{"compound": "InAl3O6", "space_group": "R3", "method": "SCAN", "calculated smallest direct gap [eV]": 4.211}
{"compound": "LaGd3B24", "space_group": "P4/mmm, No. 123", "method": "PBE+U", "volume [Å³ per atom]": 10.0}